Task: estimate the HSE06 on r2SCAN+rVV10 geometries result for La-substituted polar orthorhombic Hf0.5Zr0.5O2 with La on 6.25% of cation sites and 1.56% of the O sites vacant to compensate it (polar-phase (001) in-plane lattice, ε∥ = +3%, this phase in its lowest-energy epitaxial orientation, single quasirandom Hf15Zr15La2O63 supercell) (remark: not checked against measurements).
Answer: energy relative to the polar Pca21 film -23.0 meV per formula unit

Task: estimate the r2SCAN result for Pca2₁ HfO2 (on a (011) polar-phase template at +2% epitaxial strain, each phase in its own minimum-energy orientation) (remark: not checked against measurements).
Answer: energy relative to the polar Pca21 film 0.0 meV per formula unit

Q: What does r2SCAN+rVV10 give for Ca-substituted polar orthorhombic ZrO2 with Ca on 3.12% of cation sites and 1.56% of the O sites vacant to compensate it (polar-phase (111) in-plane lattice, ε∥ = -2%, this phase in its lowest-energy epitaxial orientation, single quasirandom Zr31CaO63 supercell) (remark: not checked against measurements)?
A: The energy relative to the polar Pca21 film is 0.0 meV per formula unit.

Q: What does r2SCAN give for P42/nmc tetragonal HfO2, Mg on 3.12% of cation sites, compensating O vacancies on 1.56% of O sites (polar-phase (001) in-plane lattice, ε∥ = -2%, this phase in its lowest-energy epitaxial orientation, single quasirandom Hf31MgO63 supercell) (remark: the same calculation in r2SCAN+rVV10 missed its lab check; the tetragonal cell has distorted in this method)?
A: The energy relative to the polar Pca21 film is 46.2 meV per formula unit.

Q: What does r2SCAN+rVV10 give for polar orthorhombic (Pca21) Hf0.5Zr0.5O2 with Ce on 6.25% of the cation sites (clamped to the polar phase's (111) plane at +3% biaxial strain, in its own lowest orientation, one quasi-random Hf15Zr15Ce2O64 cell) (remark: not checked against measurements)?
A: The energy relative to the polar Pca21 film is 0.0 meV per formula unit.

Task: estimate the LDA result for polar orthorhombic (Pca21) ZrO2 with Ce on 6.25% of the cation sites (clamped to the polar phase's (001) plane at -3% biaxial strain, in its own lowest orientation, one quasi-random Zr30Ce2O64 cell) (remark: not checked against measurements).
Answer: energy relative to the polar Pca21 film -62.2 meV per formula unit

Q: What does LDA give for vacancy-compensated Y-doped Hf0.5Zr0.5O2 in the antipolar Pbca structure, 6.25% Y on cation sites, 1.56% V_O on O sites (polar-phase (111) in-plane lattice, ε∥ = +2%, this phase in its lowest-energy epitaxial orientation, single quasirandom Hf15Zr15Y2O63 supercell) (remark: not checked against measurements)?
A: The energy relative to the polar Pca21 film is -9.4 meV per formula unit.

Task: estimate the PBEsol result for Ge-doped polar orthorhombic Hf0.5Zr0.5O2 (Pca2₁) with Ge on 6.25% of cation sites (polar-phase (001) in-plane lattice, ε∥ = +2%, this phase in its lowest-energy epitaxial orientation, single quasirandom Hf15Zr15Ge2O64 supercell) (remark: not checked against measurements).
Answer: energy relative to the polar Pca21 film -11.7 meV per formula unit

Q: What does r2SCAN+rVV10 give for tetragonal (P42/nmc) ZrO2 with Sr on 3.12% of the cation sites and compensating vacancies on 1.56% of the O sites (clamped to the polar phase's (111) plane at +1% biaxial strain, in its own lowest orientation, one quasi-random Zr31SrO63 cell) (remark: this method missed its lab check)?
A: The energy relative to the polar Pca21 film is 18.3 meV per formula unit.

Task: estimate the PBEsol result for antipolar orthorhombic (Pbca) ZrO2 with Ba on 3.12% of the cation sites and compensating vacancies on 1.56% of the O sites (clamped to the polar phase's (001) plane at -1% biaxial strain, in its own lowest orientation, one quasi-random Zr31BaO63 cell) (remark: not checked against measurements).
Answer: energy relative to the polar Pca21 film -16.2 meV per formula unit

Q: What does LDA give for the P21/c monoclinic phase of HfO2 with Ba dopants at 3.12% of cation sites and charge-neutralizing O vacancies at 1.56% of sites (polar-phase (001) in-plane lattice, ε∥ = +3%, this phase in its lowest-energy epitaxial orientation, single quasirandom Hf31BaO63 supercell) (remark: not checked against measurements)?
A: The energy relative to the polar Pca21 film is -96.6 meV per formula unit.

Task: estimate the LDA result for polar orthorhombic (Pca21) Hf0.5Zr0.5O2 with Ca on 3.12% of the cation sites and compensating vacancies on 1.56% of the O sites (clamped to the polar phase's (001) plane at -2% biaxial strain, in its own lowest orientation, one quasi-random Zr16Hf15CaO63 cell) (remark: not checked against measurements).
Answer: energy relative to the polar Pca21 film -25.4 meV per formula unit